formula; symmetry; system; functional; remark; ΔE_sub [eV]
hexagonal Ti5Si3; -; Na_{Si}, 1 in 12; HSE; -; 6.21
Mg3CrPt12; P4/mmm; Ca substituting for Mg (site 1 of 2), 1 in 6; r²SCAN; -; 0.13
FeAl2; Fddd; Rh_{Fe}, 1 in 16; HSE; doubtful: it includes the strain energy of another functional's geometry; -12.14
Pt2Si; P31m; Ru_{Pt} (11-fold site), 1 in 18; HSE; doubtful: it includes the strain energy of another functional's geometry; 0.80
1T-PtS2; P-3m1; Ga_{Pt}, 1 in 9; OFR2; doubtful: it includes the strain energy of another functional's geometry; 0.02
α-AgGaO2; R-3m; Br substituting for O, 1 in 14; rSCAN; doubtful: it includes the strain energy of another functional's geometry; 4.31
Hg2Zn2STe3; Cm; Sb_{Zn} (next to 4 Te), 1 in 8; r2SCAN+D3(BJ); doubtful: it includes the strain energy of another functional's geometry; 2.76
antiferrodistortive SrTiO3; -; W_{Ti}, 1 in 8; r²SCAN; doubtful; 3.82
Mo3Te4; R-3; Ag_{Mo}, 1 in 12; GGA-PBEsol; -; 1.35
tetradymite-type Bi2Se2Te; -; Ge_{Te}, 1 in 7; r2SCAN+D3(BJ); -; 2.67
Mg2GaPN4; Pmn21; As_{N} (site 3 of 3), 1 in 16; r²SCAN; doubtful; 2.82
Zr5TaSb2; C2/c; As_{Sb}, 1 in 8; HSE; -; -0.33
Au4Ga3Sb3; P3m1; Zn_{Au} (site 3 of 4), 1 in 12; r2SCAN+SOC; doubtful: it includes the strain energy of another functional's geometry; 0.62
La3CuSiSe7; P63; Br_{Se} (site 2 of 3), 1 in 14; HSE; doubtful: it includes the strain energy of another functional's geometry; 1.32
Ag5Pb2O6; P-31m; Cd substituting for Ag (3-fold site), 1 in 10; HSE; doubtful: it includes the strain energy of another functional's geometry; -0.80
Y4Pd3Cu; Pmm2; La_{Y} (next to 7 Pd), 1 in 16; r²SCAN; -; 0.25
skutterudite LaRu4As12; -; Pb_{As}, 1 in 24; HSE; -; 1.98
BaIr2Sn2; Cmme; Al substituting for Sn (4-fold site), 1 in 12; GGA-PBEsol; -; -0.27
WMoCu2Al8; P312; In_{Al} (next to 6 Al, 3 Cu and 3 W), 1 in 24; vdW-DF3-opt1; doubtful: it includes the strain energy of another functional's geometry; 1.01
FeIr3; P4/mmm; Pb_{Ir} (site 2 of 2), 1 in 24; r²SCAN; -; 1.72
TaWS2Se2; -; Sb substituting for Se (next to 1 Ta and 2 W) in a sheet, 1 in 12; HSE; doubtful: it includes the strain energy of another functional's geometry; 1.95
Pt2Te; P63/mmc; I_{Te}, 1 in 8; rVV10; doubtful: it includes the strain energy of another functional's geometry; 0.73
SrMg2Ag9; C2/m; In_{Ag} (site 1 of 3), 1 in 27; HSE; doubtful: it includes the strain energy of another functional's geometry; -0.19
Ti4AuIn3; P4/mmm; Zn_{In} (site 2 of 2), 1 in 12; r2SCAN+SOC; doubtful: it includes the strain energy of another functional's geometry; 0.21